Relaxed structures from a DFT study of interstitial H near the interface of SiO2 on relaxed Si0.25Ge0.75(001)

They can include metastable forms and reference structures, such as a clean host or a free molecule. Learned potentials proposed many of the starting structures, and made any amorphous part.

A periodic cell (Ge70H5O72Si66, charge -1), relaxed in r2SCAN:
213
Lattice="11.2212 0 0 0 11.2212 0 0.0683 0.5976 30.4881" pbc="T T T"
O 10.583 5.549 0.088
O 11.152 0.311 0.335
O 5.375 9.289 0.439
O 3.582 11.125 0.434
Ge 6.686 1.174 0.498
Ge 1.681 7.43 0.48
Si 4.808 4.818 0.712
Si 6.691 6.381 0.724
Si 0.981 1.479 0.813
Si 10.095 10.373 0.825
Si 9.644 4.486 0.888
Si 5.886 8.372 1.709
Si 2.772 0.372 1.822
Ge 5.682 2.935 1.927
Ge 2.918 5.821 1.86
Ge 8.356 0.189 2.028
Ge 0.107 8.643 1.962
Ge 11.058 3.029 2.102
Ge 8.324 5.747 2.318
Ge 4.181 1.608 3.326
Ge 1.465 4.413 3.307
Ge 4.309 7.264 3.284
Ge 7.051 9.818 3.306
Ge 1.591 10.025 3.316
Ge 9.864 7.275 3.425
Ge 9.725 1.589 3.522
Ge 7.025 4.191 3.59
Si 2.835 3.027 4.735
Si 2.921 8.617 4.749
Ge 5.6 11.305 4.679
Ge 0.056 0.135 4.757
Ge 5.584 5.747 4.797
Ge 0.036 5.772 4.765
Si 8.485 8.636 4.821
Si 8.445 2.932 4.992
Ge 1.464 1.615 6.114
Ge 1.495 7.179 6.119
Ge 7.079 7.175 6.142
Ge 7.001 1.478 6.197
Si 4.187 4.362 6.174
Si 9.869 4.374 6.208
Si 4.263 9.959 6.15
Si 9.876 9.981 6.186
Ge 2.908 0.189 7.496
Ge 11.222 8.503 7.517
Ge 0.039 2.97 7.569
Ge 5.595 2.959 7.553
Ge 2.849 5.766 7.58
Ge 8.456 5.754 7.577
Ge 5.638 8.573 7.551
Ge 8.473 11.339 7.587
H 0.13 11.222 7.757
Ge 1.174 10.238 8.725
Ge 4.221 1.574 9.019
Ge 9.837 1.579 8.997
Ge 7.035 4.344 8.991
Ge 1.436 4.36 9.004
Ge 4.191 7.234 9.013
Ge 9.831 7.166 9.017
Ge 7.049 9.954 8.999
Si 2.757 8.697 10.282
Si 2.84 2.988 10.398
Si 8.455 2.985 10.372
Ge 11.228 5.739 10.426
Ge 5.593 5.764 10.37
Si 8.437 8.588 10.39
Ge 5.631 11.361 10.422
Ge 11.201 11.413 10.483
Ge 1.489 7.196 11.718
Si 4.204 9.921 11.726
Ge 1.47 1.613 11.825
Ge 7.082 1.6 11.786
Si 9.816 4.326 11.781
Si 4.207 4.366 11.765
Ge 7.027 7.181 11.764
Si 9.795 9.952 11.769
Ge 8.422 5.727 13.144
Ge 11.191 8.527 13.082
Ge 2.918 11.368 13.148
Ge 5.648 3.047 13.158
Ge 11.24 3.013 13.227
Ge 2.812 5.722 13.189
Ge 5.58 8.578 13.177
Ge 8.469 11.362 13.195
Ge 1.387 9.954 14.416
Ge 4.335 1.599 14.581
Ge 9.839 1.596 14.635
Ge 9.837 7.088 14.554
Ge 4.139 7.183 14.621
Ge 7.075 9.912 14.585
Ge 1.45 4.346 14.729
Ge 6.993 4.458 14.675
Si 8.511 8.527 15.935
Si 2.664 8.589 15.912
Si 2.876 2.866 16.048
Si 8.422 3.018 15.982
Ge 0.081 11.343 15.955
Ge 5.753 11.36 16.005
Ge 11.242 5.817 16.137
Ge 5.561 5.92 16.137
Ge 3.764 10.364 17.033
Si 2.036 0.854 17.131
Si 10.313 9.507 17.114
Si 7.214 1.547 17.336
Si 0.839 7.832 17.255
Si 4.264 4.295 17.379
Si 7.058 7.388 17.425
Ge 9.897 4.208 17.483
H 10.909 3.165 17.983
O 8.422 0.904 18.289
O 7.732 6.283 18.408
Si 5.553 2.669 18.536
O 3.306 5.074 18.517
O 6.487 8.552 18.462
H 3.957 10.008 18.505
O 9.898 9.936 18.66
O 1.862 0.799 18.799
O 1.035 7.707 18.911
O 4.371 1.612 18.987
Si 8.885 5.505 19.225
Si 9.012 11.083 19.375
Si 2.933 1.585 19.723
O 0.897 5.22 19.671
Si 2.386 4.621 19.77
O 9.949 6.614 19.779
O 2.277 3.039 19.87
O 6.23 3.178 19.924
Si 0.33 6.709 19.971
Si 6.657 9.162 19.952
O 7.712 10.38 20.05
O 9.972 0.62 20.466
O 8.164 4.835 20.529
O 5.217 9.697 20.506
Si 6.716 4.271 20.986
O 5.589 5.432 21.042
O 7.149 8.007 21.001
O 3.196 0.993 21.191
O 2.988 5.118 21.178
O 3.966 7.511 21.266
O 0.671 7.165 21.482
Si 4.228 5.978 21.705
Si 4.421 8.989 21.736
Si 10.562 11.465 21.936
O 3.129 9.824 22.209
O 10.057 9.949 22.158
O 0.951 11.452 22.187
O 6.85 3.509 22.394
Si 2.561 11.341 22.378
Si 6.939 7.985 22.609
O 5.535 8.768 22.924
O 9.909 1.238 23.026
Si 0.51 6.906 23.063
O 6.911 6.469 23.156
O 4.236 5.838 23.318
O 11.027 5.486 23.378
O 8.146 8.68 23.381
Si 9.668 9.146 23.491
O 10.754 7.998 23.724
O 3.097 0.644 23.815
O 1.936 6.998 23.802
Si 6.571 3.057 23.911
O 5.186 2.245 24.057
O 7.714 2.002 24.346
Si 9.326 1.956 24.348
O 9.844 3.463 24.349
Si 3.216 6.305 24.488
Si 10.144 4.999 24.643
Si 7.184 5.926 24.663
O 6.582 4.422 24.806
O 8.785 5.854 24.843
O 9.678 10.086 24.768
Si 4.084 1.385 24.868
O 2.8 5.006 25.339
O 3.932 7.389 25.444
O 9.809 1.228 25.713
O 3.187 2.434 25.698
O 6.529 6.996 25.702
O 4.776 11.586 25.937
O 10.991 5.139 26.003
Si 10.232 10.916 25.997
O 0.625 10.794 26.103
Si 3.224 3.877 26.405
Si 5.193 7.596 26.438
O 5.228 9.164 26.861
O 4.667 4.193 27.053
Si 4.521 10.592 27.21
O 9.59 10.293 27.346
O 2.912 10.444 27.355
Si 1.431 11.038 27.495
O 2.198 3.854 27.626
Si 10.745 5.087 27.593
O 1.333 1.389 27.807
O 5.011 6.713 27.782
O 9.239 5.592 27.933
O 10.954 3.568 28.159
Si 5.25 5.161 28.207
O 6.816 4.767 28.31
O 0.596 6.109 28.261
Si 1.19 2.876 28.399
O 5.047 11.177 28.643
Si 10.307 9.753 28.694
O 0.646 10.23 28.658
O 10.348 8.155 28.865
Si 8.082 5.438 29.053
Si 0.193 7.085 29.501
O 4.535 4.955 29.639
H 7.43 2.312 29.729
O 7.541 6.836 29.72
O 9.5 10.395 29.928
O 1.583 2.841 29.955
O 8.676 4.477 30.232
Si 5.109 11.342 30.287
H 2.739 9.052 30.416

A periodic cell (Ge70H5O72Si66, charge +1), relaxed in HSE06:
213
Lattice="11.2212 0 0 0 11.2212 0 0.0683 0.5976 30.4881" pbc="T T T"
O 10.582 5.573 0.118
O 11.148 0.306 0.373
O 3.607 11.147 0.418
Ge 6.695 1.17 0.479
Ge 1.682 7.409 0.46
O 5.373 9.303 0.462
Si 4.805 4.82 0.713
Si 6.687 6.377 0.722
Si 0.977 1.484 0.794
Si 10.097 10.358 0.818
Si 9.643 4.495 0.882
Si 5.884 8.367 1.703
Si 2.788 0.386 1.782
Ge 5.688 2.928 1.912
Ge 2.913 5.812 1.863
Ge 0.119 8.63 1.941
Ge 8.354 0.183 2.013
Ge 11.061 3.037 2.099
Ge 8.314 5.74 2.32
Ge 4.181 1.611 3.316
Ge 1.468 4.402 3.323
Ge 4.311 7.255 3.272
Ge 7.051 9.826 3.302
Ge 1.642 10.008 3.253
Ge 9.881 7.256 3.399
Ge 9.717 1.587 3.501
Ge 7.025 4.174 3.581
Ge 0.127 0.152 4.652
Si 2.934 8.617 4.731
Ge 5.577 11.294 4.673
Si 2.838 3.011 4.751
Ge 5.579 5.737 4.774
Ge 0.041 5.778 4.77
Si 8.454 8.575 4.785
Si 8.461 2.935 4.989
Si 10.063 9.809 5.957
Ge 1.452 1.594 6.131
Ge 1.496 7.21 6.111
Ge 7.061 7.153 6.147
Ge 6.926 1.552 6.16
Si 4.166 4.386 6.167
Si 9.863 4.39 6.2
Si 4.225 9.976 6.152
H 9.329 10.907 6.803
Ge 2.854 0.164 7.547
Ge 5.614 8.58 7.523
Ge 0.035 2.995 7.555
Ge 5.555 3.008 7.569
Ge 2.822 5.776 7.57
Ge 8.461 5.763 7.582
Ge 0.073 8.562 7.582
Ge 8.19 0.383 7.867
Ge 4.196 1.591 9.021
Ge 1.437 4.364 9.013
Ge 7.044 4.353 8.999
Ge 4.214 7.202 8.989
Ge 9.825 7.196 9.011
Ge 1.46 9.995 9.006
Ge 9.878 1.661 9.076
Ge 6.986 9.89 9.063
Si 2.839 3.005 10.413
Si 8.456 3.022 10.434
Ge 5.604 5.768 10.392
Ge 11.215 5.75 10.413
Si 2.85 8.598 10.402
Si 8.445 8.582 10.423
Ge 0.027 11.377 10.441
Ge 5.612 11.398 10.441
Ge 1.461 1.626 11.819
Ge 7.08 1.614 11.813
Si 4.207 4.378 11.778
Si 9.82 4.365 11.813
Ge 1.45 7.167 11.768
Ge 7.021 7.188 11.791
Si 4.218 9.969 11.781
Si 9.801 9.973 11.76
Ge 11.177 8.551 13.099
Ge 11.236 3.025 13.235
Ge 5.648 3.069 13.175
Ge 2.823 5.726 13.215
Ge 8.416 5.744 13.174
Ge 5.579 8.585 13.205
Ge 2.899 11.399 13.175
Ge 8.481 11.378 13.201
Ge 1.382 9.967 14.433
Ge 4.336 1.619 14.593
Ge 9.835 1.615 14.649
Ge 9.831 7.108 14.572
Ge 7.08 9.933 14.591
Ge 1.445 4.358 14.742
Ge 6.992 4.47 14.7
Ge 4.132 7.198 14.651
Si 8.503 8.544 15.942
Si 2.653 8.608 15.93
Si 8.425 3.032 16
Ge 0.08 11.361 15.957
Ge 5.754 11.382 16.006
Si 2.882 2.886 16.05
Ge 11.233 5.829 16.146
Ge 5.562 5.929 16.154
Ge 3.765 10.386 17.034
Si 2.04 0.877 17.124
Si 10.305 9.529 17.115
Si 0.823 7.849 17.267
Si 7.211 1.565 17.352
Si 4.263 4.304 17.39
Si 7.062 7.395 17.437
Ge 9.91 4.211 17.499
H 10.933 3.161 17.96
O 8.413 0.916 18.289
O 7.762 6.276 18.371
O 3.297 5.089 18.498
O 6.491 8.547 18.464
H 3.971 10.027 18.502
Si 5.539 2.674 18.55
O 9.885 9.961 18.645
O 1.853 0.828 18.777
O 1.01 7.719 18.91
O 4.352 1.616 18.959
Si 8.885 5.507 19.236
Si 9.002 11.097 19.383
O 0.898 5.236 19.647
Si 2.922 1.602 19.718
O 2.28 3.059 19.846
Si 2.386 4.64 19.762
O 9.946 6.609 19.785
O 6.208 3.179 19.93
Si 0.325 6.714 19.981
Si 6.65 9.167 19.957
O 7.699 10.387 20.032
O 9.962 0.625 20.468
O 8.146 4.826 20.509
O 5.204 9.698 20.483
Si 6.705 4.266 20.996
O 7.143 8.022 21.004
O 5.583 5.426 21.056
O 3.184 1.008 21.176
O 2.99 5.138 21.158
O 3.978 7.521 21.272
O 0.671 7.161 21.484
Si 4.226 5.988 21.711
Si 4.419 9.005 21.73
Si 10.561 11.477 21.94
O 3.126 9.842 22.188
O 10.062 9.963 22.166
O 0.95 11.469 22.173
O 6.859 3.496 22.39
Si 2.555 11.354 22.367
Si 6.931 8.011 22.613
O 5.536 8.808 22.913
O 9.909 1.248 23.026
Si 0.501 6.91 23.068
O 6.89 6.499 23.162
O 4.211 5.841 23.318
O 11.017 5.492 23.373
O 8.143 8.701 23.374
Si 9.665 9.154 23.491
O 10.742 8 23.713
O 3.095 0.654 23.8
O 1.921 7.001 23.815
Si 6.575 3.053 23.91
O 5.204 2.223 24.051
O 7.729 2.023 24.359
Si 9.338 1.961 24.353
O 9.877 3.457 24.363
Si 3.201 6.307 24.493
Si 10.136 5.001 24.634
Si 7.168 5.927 24.654
O 6.558 4.427 24.787
O 8.766 5.833 24.826
O 9.678 10.076 24.779
Si 4.088 1.381 24.855
O 2.799 5.009 25.347
O 3.927 7.382 25.45
O 9.817 1.222 25.712
O 3.205 2.438 25.687
O 6.524 6.985 25.71
O 4.758 11.574 25.93
O 10.97 5.169 26
Si 10.231 10.912 25.997
O 0.623 10.777 26.116
Si 3.223 3.873 26.398
Si 5.19 7.59 26.435
O 5.224 9.156 26.862
O 4.653 4.191 27.075
Si 4.517 10.581 27.197
O 9.587 10.299 27.352
O 2.913 10.438 27.382
Si 1.43 11.024 27.499
O 2.188 3.839 27.613
Si 10.73 5.078 27.58
O 1.327 1.373 27.817
O 5.013 6.714 27.788
O 9.231 5.585 27.948
O 10.94 3.556 28.131
Si 5.238 5.166 28.21
O 6.798 4.758 28.346
O 0.58 6.084 28.277
Si 1.173 2.867 28.372
O 5.063 11.161 28.633
Si 10.307 9.75 28.685
O 0.644 10.222 28.67
O 10.346 8.154 28.869
Si 8.073 5.432 29.056
Si 0.176 7.074 29.489
H 7.467 2.329 29.738
O 4.524 4.976 29.652
O 7.541 6.828 29.739
O 1.546 2.848 29.939
O 9.504 10.382 29.933
O 8.676 4.48 30.244
Si 5.121 11.337 30.26
H 2.759 9.032 30.433

A periodic cell (Ge70H5O72Si66, charge +1), relaxed in HSE06:
213
Lattice="11.2212 0 0 0 11.2212 0 0.0683 0.5976 30.4881" pbc="T T T"
O 10.578 5.576 0.118
O 11.147 0.311 0.378
O 3.61 11.155 0.412
Ge 6.698 1.167 0.481
Ge 1.681 7.408 0.461
O 5.366 9.301 0.459
Si 4.803 4.818 0.714
Si 6.684 6.376 0.724
Si 0.979 1.488 0.797
Si 10.098 10.36 0.82
Si 9.642 4.492 0.879
Si 5.876 8.367 1.703
Si 2.792 0.387 1.779
Ge 5.688 2.927 1.912
Ge 2.911 5.811 1.865
Ge 0.119 8.632 1.941
Ge 8.355 0.179 2.017
Ge 11.063 3.042 2.102
Ge 8.311 5.733 2.317
Ge 1.649 10.008 3.249
Ge 4.181 1.612 3.318
Ge 1.467 4.408 3.332
Ge 4.304 7.255 3.278
Ge 7.041 9.826 3.3
Ge 9.88 7.248 3.391
Ge 9.714 1.592 3.5
Ge 7.021 4.172 3.584
Ge 0.152 0.182 4.637
Si 2.928 8.617 4.742
Ge 5.576 11.297 4.677
Si 2.842 3.015 4.754
Ge 5.572 5.734 4.777
Ge 0.04 5.784 4.78
Si 8.427 8.545 4.767
Si 8.458 2.936 4.992
Ge 10.106 9.757 5.954
Ge 1.46 1.602 6.139
Ge 1.486 7.219 6.138
Ge 6.93 1.549 6.165
Si 4.165 4.385 6.171
Si 9.863 4.389 6.202
Ge 7.052 7.142 6.153
Si 4.226 9.975 6.154
H 9.352 10.901 6.877
Ge 5.616 8.583 7.528
Ge 2.851 0.156 7.551
Ge 0.033 2.995 7.561
Ge 5.557 3.005 7.568
Ge 2.824 5.774 7.577
Ge 8.469 5.767 7.586
Si 0.104 8.531 7.607
Ge 8.202 0.378 7.864
Ge 4.196 1.587 9.023
Ge 1.437 4.362 9.017
Ge 7.048 4.355 9.001
Ge 4.216 7.203 8.992
Ge 9.851 7.212 8.996
Ge 1.443 9.97 8.992
Ge 9.873 1.665 9.083
Ge 6.989 9.897 9.065
Si 2.84 3.002 10.414
Si 8.457 3.026 10.44
Ge 5.605 5.767 10.393
Ge 11.217 5.752 10.414
Si 2.848 8.596 10.401
Si 8.454 8.584 10.413
Ge 0.025 11.37 10.433
Ge 5.611 11.393 10.443
Ge 1.461 1.618 11.813
Ge 7.08 1.613 11.813
Si 4.208 4.376 11.778
Si 9.82 4.369 11.815
Ge 1.452 7.165 11.77
Ge 7.029 7.189 11.785
Si 4.215 9.969 11.781
Si 9.801 9.972 11.759
Ge 11.178 8.551 13.099
Ge 11.237 3.022 13.23
Ge 5.649 3.068 13.175
Ge 2.825 5.724 13.215
Ge 8.416 5.746 13.175
Ge 5.582 8.584 13.2
Ge 2.898 11.398 13.176
Ge 8.481 11.377 13.2
Ge 1.382 9.966 14.433
Ge 4.336 1.619 14.593
Ge 9.836 1.615 14.648
Ge 9.832 7.109 14.573
Ge 4.135 7.197 14.649
Ge 7.08 9.932 14.589
Ge 1.445 4.355 14.739
Ge 6.993 4.47 14.699
Si 8.503 8.545 15.942
Si 2.654 8.607 15.928
Si 8.425 3.032 15.999
Ge 0.079 11.361 15.957
Ge 5.753 11.381 16.005
Si 2.882 2.885 16.05
Ge 11.234 5.828 16.144
Ge 5.563 5.929 16.153
Ge 3.765 10.384 17.034
Si 2.041 0.876 17.124
Si 10.306 9.528 17.114
Si 7.212 1.565 17.35
Si 0.824 7.848 17.265
Si 4.263 4.304 17.389
Si 7.062 7.394 17.437
Ge 9.91 4.21 17.498
H 10.933 3.16 17.961
O 8.414 0.915 18.287
O 7.762 6.276 18.371
Si 5.54 2.674 18.549
O 3.298 5.089 18.497
O 6.491 8.546 18.465
H 3.971 10.025 18.502
O 9.886 9.961 18.645
O 1.854 0.827 18.777
O 1.011 7.718 18.908
O 4.353 1.615 18.958
Si 8.886 5.506 19.235
Si 9.002 11.097 19.382
O 0.899 5.235 19.647
Si 2.923 1.601 19.717
O 2.282 3.059 19.845
Si 2.386 4.64 19.761
O 9.947 6.609 19.784
O 6.209 3.18 19.928
Si 0.325 6.713 19.979
Si 6.65 9.167 19.957
O 7.699 10.387 20.031
O 9.961 0.625 20.468
O 8.146 4.825 20.509
O 5.204 9.698 20.483
Si 6.705 4.266 20.995
O 7.144 8.023 21.005
O 5.584 5.427 21.055
O 3.185 1.008 21.176
O 2.991 5.138 21.157
O 3.979 7.521 21.273
O 0.671 7.16 21.483
Si 4.227 5.988 21.711
Si 4.419 9.005 21.73
Si 10.561 11.478 21.939
O 3.127 9.843 22.188
O 10.061 9.964 22.166
O 0.95 11.469 22.172
O 6.857 3.496 22.389
Si 2.555 11.355 22.367
Si 6.931 8.013 22.614
O 5.536 8.809 22.913
O 9.91 1.249 23.026
Si 0.501 6.909 23.067
O 6.889 6.5 23.162
O 4.211 5.839 23.317
O 11.017 5.492 23.373
O 8.143 8.702 23.375
Si 9.665 9.155 23.491
O 10.742 8 23.712
O 3.094 0.656 23.8
O 1.921 7 23.814
Si 6.574 3.053 23.909
O 5.202 2.225 24.052
O 7.728 2.022 24.357
Si 9.337 1.962 24.352
O 9.875 3.458 24.363
Si 3.201 6.306 24.492
Si 10.135 5.002 24.633
Si 7.168 5.927 24.654
O 6.558 4.427 24.787
O 8.766 5.835 24.825
O 9.682 10.076 24.779
Si 4.087 1.381 24.855
O 2.798 5.007 25.346
O 3.926 7.381 25.45
O 9.816 1.222 25.711
O 3.204 2.436 25.689
O 6.523 6.984 25.711
O 4.758 11.573 25.928
O 10.969 5.17 25.999
Si 10.233 10.914 25.997
O 0.624 10.78 26.118
Si 3.222 3.873 26.399
Si 5.189 7.589 26.436
O 5.222 9.155 26.861
O 4.652 4.191 27.075
Si 4.518 10.582 27.197
O 9.588 10.301 27.352
O 2.914 10.441 27.385
Si 1.43 11.027 27.501
O 2.187 3.841 27.613
Si 10.728 5.081 27.58
O 1.326 1.375 27.821
O 5.012 6.714 27.789
O 9.228 5.588 27.946
O 10.938 3.559 28.132
Si 5.236 5.166 28.211
O 6.796 4.756 28.346
O 0.577 6.087 28.277
Si 1.172 2.869 28.374
O 5.068 11.162 28.631
Si 10.307 9.753 28.686
O 0.644 10.223 28.671
O 10.344 8.156 28.871
Si 8.071 5.432 29.055
Si 0.174 7.076 29.49
H 7.475 2.325 29.743
O 4.522 4.976 29.652
O 7.538 6.826 29.74
O 1.544 2.853 29.942
O 9.505 10.387 29.933
O 8.678 4.478 30.239
Si 5.123 11.337 30.257
H 2.759 9.03 30.433

A periodic cell (Ge70H5O72Si66, net moment 1 μB), relaxed in HSE06:
213
Lattice="11.2212 0 0 0 11.2212 0 0.0683 0.5976 30.4881" pbc="T T T"
O 10.554 5.588 0.113
O 11.103 0.348 0.337
O 3.564 11.129 0.438
Ge 6.661 1.186 0.493
Ge 1.663 7.434 0.476
O 5.359 9.309 0.465
Si 4.787 4.839 0.715
Si 6.671 6.391 0.726
Si 0.95 1.501 0.789
Si 10.07 10.391 0.811
Si 9.622 4.514 0.896
Si 5.874 8.38 1.714
Si 2.737 0.392 1.797
Ge 5.658 2.95 1.919
Ge 2.898 5.831 1.869
Ge 0.097 8.674 1.941
Ge 8.329 0.199 2.021
Ge 11.048 3.055 2.1
Ge 8.299 5.773 2.326
Ge 4.138 1.628 3.302
Ge 1.447 4.428 3.325
Ge 4.291 7.278 3.282
Ge 7.033 9.834 3.314
Ge 1.577 10.043 3.308
Ge 9.849 7.318 3.394
Ge 9.699 1.611 3.503
Ge 7 4.203 3.58
Ge 5.543 0.098 4.643
Ge 0.028 0.152 4.73
Si 2.815 3.026 4.749
Ge 0.017 5.833 4.736
Si 2.91 8.638 4.743
Ge 5.56 5.759 4.785
Si 8.468 8.634 4.819
Si 8.429 2.954 4.977
Ge 6.945 1.5 6.13
Ge 1.429 1.603 6.123
Si 9.85 4.434 6.147
Ge 1.464 7.238 6.115
Ge 7.056 7.185 6.135
Si 4.224 9.989 6.149
Si 4.163 4.377 6.167
Si 9.854 10 6.16
Ge 2.843 0.171 7.544
Ge 5.579 2.972 7.538
Ge 0.04 3.071 7.488
Ge 5.631 8.608 7.535
Ge 8.389 11.349 7.504
Ge 2.814 5.785 7.559
Ge 8.453 5.778 7.564
Ge 0.018 8.607 7.557
Ge 9.58 1.847 8.715
Ge 4.212 1.582 9.007
Ge 1.441 4.363 9.008
Ge 7.02 4.367 8.968
Ge 4.233 7.194 8.974
Ge 9.833 7.196 8.999
Ge 1.52 9.911 8.989
Ge 7.059 9.959 9.001
H 10.561 0.878 9.68
Si 2.852 2.99 10.398
Si 8.411 3.036 10.374
Ge 11.222 5.744 10.401
Ge 5.6 5.763 10.369
Si 2.888 8.56 10.399
Si 8.447 8.585 10.392
Ge 5.642 11.376 10.402
Ge 0.281 11.124 10.662
Ge 7.098 1.59 11.779
Si 9.832 4.324 11.767
Si 4.223 4.359 11.768
Ge 1.466 7.145 11.763
Ge 7.04 7.174 11.766
Si 9.821 9.884 11.807
Si 4.253 9.955 11.759
Ge 1.543 1.608 11.868
Ge 8.437 5.713 13.142
Ge 11.196 8.487 13.142
Ge 5.673 3.042 13.158
Ge 11.247 2.997 13.216
Ge 2.839 5.7 13.206
Ge 5.603 8.563 13.189
Ge 2.965 11.372 13.2
Ge 8.504 11.358 13.181
Ge 1.413 9.941 14.426
Ge 4.389 1.598 14.613
Ge 9.855 1.589 14.64
Ge 9.845 7.04 14.593
Ge 4.151 7.178 14.637
Ge 7.106 9.909 14.577
Ge 1.46 4.329 14.728
Ge 7.014 4.45 14.679
Si 8.524 8.512 15.934
Si 2.677 8.582 15.93
Ge 0.106 11.336 15.948
Si 2.904 2.863 16.041
Si 8.442 3.009 15.989
Ge 5.793 11.348 16.018
Ge 5.582 5.908 16.137
Ge 11.254 5.78 16.161
Ge 3.788 10.363 17.034
Si 2.064 0.856 17.118
Si 10.327 9.503 17.102
Si 7.233 1.546 17.348
Si 0.842 7.819 17.258
Si 4.276 4.29 17.377
Si 7.076 7.375 17.428
Ge 9.923 4.17 17.509
H 10.92 3.112 18.004
O 8.438 0.918 18.302
O 7.768 6.257 18.373
Si 5.557 2.665 18.535
O 3.313 5.079 18.492
O 6.506 8.527 18.465
H 3.985 10.012 18.506
O 9.908 9.949 18.634
O 1.876 0.816 18.776
O 1.025 7.701 18.908
O 4.377 1.604 18.966
Si 8.896 5.485 19.229
Si 9.028 11.083 19.374
Si 2.944 1.592 19.712
O 0.911 5.219 19.652
O 2.303 3.051 19.849
Si 2.403 4.631 19.755
O 9.957 6.591 19.777
O 6.225 3.18 19.916
Si 6.671 9.154 19.95
Si 0.334 6.698 19.974
O 7.727 10.368 20.027
O 9.986 0.611 20.465
O 8.16 4.82 20.517
O 5.229 9.694 20.483
Si 6.714 4.262 20.987
O 5.595 5.425 21.05
O 7.159 8.012 21.005
O 3.198 1.005 21.177
O 3.003 5.138 21.152
O 3.994 7.52 21.271
O 0.669 7.152 21.481
Si 4.238 5.986 21.705
Si 4.439 9.004 21.726
Si 10.577 11.473 21.939
O 3.147 9.84 22.187
O 10.07 9.963 22.17
O 0.965 11.459 22.179
O 6.851 3.492 22.385
Si 2.572 11.351 22.368
Si 6.944 8.004 22.611
O 5.553 8.806 22.912
O 9.928 1.254 23.02
Si 0.508 6.909 23.065
O 6.893 6.493 23.163
O 4.221 5.837 23.312
O 11.021 5.496 23.383
O 8.158 8.686 23.374
Si 9.675 9.153 23.494
O 10.76 8.006 23.718
O 3.107 0.651 23.803
O 1.932 7.002 23.802
Si 6.579 3.052 23.907
O 5.211 2.22 24.06
O 7.738 2.021 24.344
Si 9.347 1.965 24.345
O 9.878 3.464 24.361
Si 3.21 6.31 24.486
Si 10.138 5.006 24.643
Si 7.17 5.928 24.658
O 6.567 4.424 24.787
O 8.769 5.84 24.829
O 9.676 10.081 24.778
Si 4.091 1.383 24.864
O 2.803 5.016 25.341
O 3.933 7.391 25.437
O 9.82 1.226 25.706
O 3.202 2.447 25.68
O 6.523 6.989 25.709
O 4.755 11.582 25.946
O 10.966 5.174 26.01
Si 10.228 10.916 25.998
O 0.619 10.781 26.114
Si 3.22 3.88 26.398
Si 5.188 7.598 26.435
O 5.217 9.163 26.864
O 4.648 4.197 27.075
Si 4.507 10.587 27.214
O 9.579 10.307 27.348
O 2.901 10.437 27.377
Si 1.422 11.033 27.501
O 2.177 3.848 27.603
Si 10.72 5.088 27.594
O 1.326 1.385 27.803
O 5.002 6.718 27.78
O 9.218 5.59 27.95
O 10.933 3.562 28.132
Si 5.229 5.173 28.215
O 6.79 4.768 28.342
O 0.569 6.095 28.286
Si 1.168 2.875 28.373
O 5.036 11.168 28.65
Si 10.293 9.762 28.689
O 0.63 10.241 28.67
O 10.338 8.166 28.858
Si 8.06 5.444 29.065
Si 0.165 7.091 29.501
O 4.508 4.988 29.649
H 7.414 2.333 29.734
O 7.522 6.842 29.733
O 1.547 2.856 29.934
O 9.483 10.395 29.926
O 8.659 4.494 30.252
Si 5.087 11.346 30.285
H 2.739 9.043 30.42
